First-principles data

crystal  symmetry  system  theory  remark  result
α-Al<sub>2</sub>O<sub>3</sub>  -  Y–C defect pair (Y<sub>Al</sub>–C<sub>Al</sub>), charge 0, spin 1/2, about C1 symmetry, nucleus: O with 1 C at 1.38 Å, 2 Al at 1.94 to 2.17 Å and 1 Y at 2.29 Å, 1.38 Å from the atom with the most spin  HSE06 hybrid DFT  -  integrated p spin density inside the atomic PAW sphere 0.048 electrons
gas-phase dissociative ionization e⁻ + TiCl3(hfac) → TiCl3⁺ + hfac + 2 e⁻  -  hfac: hexafluoroacetylacetonato  PBE0-D3(BJ)//ωB97X-D3(BJ)  not checked against measurements  thermodynamic threshold (T = 0 K) 12.67 eV
Mo(110), with half a layer of O in threefold hollows (2×1)  -  band of the symmetric N-C stretch of CH3 bonded to N (one mode per cell) at the reacting site after the step SiMe3(NMe2) → SiMe3* + NMe2*, 1.1 nm² cell  rev-vdW-DF2  the product may have lower forms  average length of the bonds undergoing the stretching vibration 1.471 angstrom
tetragonal (P42/nmc) ZrO<sub>2</sub> co-doped with 6.25 at.% Ba and 12.5 at.% Nb (cation basis)  -  stress-free, one quasi-random Zr26Nb4Ba2O64 cell  DFT-LDA  the same calculation in r2SCAN+rVV10 missed its lab check; the tetragonal cell is distorted, and is tetragonal only on average; the cell is held, and may deform if free  average clamped static dielectric constant 33.1; lowest eigenvalue of the clamped static dielectric tensor 20.9; intermediate principal static dielectric constant at constant strain 36.4; greatest principal value of the static relative permittivity tensor at zero strain change 41.8
Ca and Ge co-doped wurtzite AlN (16.7% and 16.7% of cation sites, respectively)  -  stress-free, one quasi-random Al32Ca8Ge8N48 cell, lowest unconstrained path found for polarization reversal in 48 formula units  HSE06 on r2SCAN+rVV10 geometries  -  theoretical E<sub>g</sub> (at the transition state) 2.94 eV
TaN  P-62m  W at the Ta position, the lowest of the inequivalent sites  r2SCAN meta-GGA  -  QTAIM atomic charge q(W) 0.79 e; magnetic moment on the W atom 0 μ_B; relaxation volume -1.0 Å3; closest W-N contact 2.01 angstrom
BN  F-43m  recoil event initiated on the nitrogen sublattice, bonded to 4 B, 184-atom cell at 0 K, kicked along [1 0.08 0.09], 55° from pointing at a bonded neighbour, on a line that passes 0.5 Å from the N atom 3.6 Å ahead, one trajectory after a recoil of 29.7 eV  r2SCAN molecular dynamics  -  final number of boron vacancies (V_B) 0.00; final number of nitrogen vacancies (V_N) 1; final count of defect atoms (interstitials + shifted atoms + antisites) 2; like-atom replacement count 0.00; final PKA displacement 3.0 angstrom
H-terminated Si(001)-(2×1) with nonrebonded SB steps  -  reaction SnH4(g) + H* → SnH3* + H2(g) (exchange with a surface group; the molecule's Sn atom gives one of its own H atoms to the leaving group, and takes the surface's) at a surface Si atom at a step's edge, 4.73 nm² cell  HSE06-D3(BJ)//r2SCAN+rVV10  not checked against measurements  E<sub>a</sub> (relative to the adsorbed state) 2.09 eV; E<sub>TS</sub> − E(separated reactants) 1.74 eV; reverse barrier from the adsorbed products 2.31 eV; overall kinetic barrier for reaction and desorption (largest cumulative climb between any state and a later one) 2.09 eV
Si/Ti-terminated Ti<sub>5</sub>Si<sub>3</sub>(0001) with adsorbed Ti(CH<sub>3</sub>)  -  -  r2SCAN+rVV10//rev-vdW-DF2  the same calculation in rev-vdW-DF2 missed its lab check; run without spin, with rev-vdW-DF2's change with spin added; the program warned about an electronic state  formation energy w.r.t. Ti(s) + CH<sub>4</sub>(g) + H<sub>2</sub>(g) -0.23 eV
conversion of surface-bound cyclo[C(CH<sub>3</sub>)(SiH<sub>2</sub>)CHCHCHCH] to surface-bound cyclo[C(CH<sub>3</sub>)(SiH)CHCHCHCH] and one hydrogen adatom on the scandium/silicon-terminated (010) face of ScSi (cell edges c < a < b)  -  -  RPBE//rev-vdW-DF2  not checked against measurements  reaction energy for separately adsorbed reactants and products -0.07 eV
β-SiC  -  Cu at the Si position, 3C polytype, charge +1, spin 1, about C3v symmetry, nucleus: Cu with 4 C at 2.00 to 2.03 Å, part of the defect and with the most spin  DD-PBE0 on HSE06 geometries  -  integrated spin magnetization in the atom's Voronoi volume 0.407 electrons
P diffusion along the coincidence interface of Ir(111) with N-terminated TiN(111)  -  matched at 16:13 surface cells, rotated by 13.9°, TiN strained by 0.8% and 0.8%  DFT (PBEsol)  the same calculation in r2SCAN missed its lab check; an idealized interface  Q along [-101] (formation + migration) 1.55 eV; Q along [1-21] (formation + migration) 1.55 eV; minimum activation energy over directions, referenced to bulk diffusion -1.04 eV; activation enthalpy of s·δ·D<sub>gb</sub> relative to volume diffusion, lowest-energy direction -3.62 eV
amorphous gallium zinc oxide with an atomic Ga:Zn ratio of 2:1  -  Ga atom (with a share of the trapped electrons; neighbours O at 1.87, 1.89 and 1.94 Å; nearest metal Ga at 2.43 Å; 1.31 Å from the defect) at an O vacancy (charge 0; the missing O was bonded to 3 Ga; nearest metals Ga at 1.3 Å, Ga at 1.8 Å, Ga at 2.9 Å, Zn at 3.4 Å and Ga at 3.5 Å)  r2SCAN meta-GGA  not checked against measurements; a learned potential made the glass; includes a lasting rearrangement of the glass; with the core hole its sign may differ  initial-state Ga 1s core-level binding energy shift relative to the Ga average in the defect-free film -0.15 eV; initial-state chemical shift of the Ga 1s XPS binding energy from the same atom's defect-free value -0.28 eV
[WCl<sub>2</sub>(OH)<sub>2</sub>(H<sub>2</sub>O)<sub>2</sub>] in aqueous solution  -  octahedral, triplet  B3LYP-D4/C-PCM with 12 explicit outer waters  -  average tungsten–chlorine bond length 2.452 angstrom; average tungsten–hydroxide bond distance 1.940 angstrom; W–water bond distance (avg.) 2.159 angstrom; number of hydrogen bonds donated to outer-sphere water molecules 4; number of solute–outer water hydrogen bonds with the solute as acceptor 2
SiH<sub>2</sub>I<sub>2</sub>* ⟶ SiH<sub>2</sub>I* + I* on a 5.9 nm⁻² I-precovered, Si-terminated Mo<sub>3</sub>Si(110) surface  -  1.35 nm² cell  RPBE//rev-vdW-DF2  only an estimate, as no saddle converged; it binds differently on the clean surface  E<sub>TS</sub>(covered) − E<sub>TS</sub>(clean), both relative to the gas phase 3.59 eV
β-Si<sub>3</sub>N<sub>4</sub>(0001) at 6.0 Si-H/nm² plus 6.0 NH/nm²  -  etch step (*N)2(*NH)SiH + HF(g) → (*N)2SiHF···*NH2 (HF adding across the Si-N back bond (to *NH)), 1.50 nm² cell  transition-state theory on HSE06-D3(BJ)//r2SCAN+rVV10 with a ωB97M-V cluster correction  r2SCAN+rVV10 missed its lab check on barriers  log10 of the rate of passage through the TS in s⁻¹ per free site from the gas-phase reactant at 1 Torr and 25 °C -10.7; log10 of the rate of passage through the TS in s⁻¹ per free site from the gas-phase reactant at 1 Torr and 250 °C -5.1; log10 of the rate of passage through the TS in s⁻¹ per free site from the gas-phase reactant at 1 Torr and 600 °C -2.2; log base 10 of the per-second reaction rate constant of the adsorbed species at 25 °C -7.8; log base 10 of the per-second reaction rate constant of the adsorbed species at 250 °C 0.8; log base 10 of the per-second reaction rate constant of the adsorbed species at 600 °C 5.3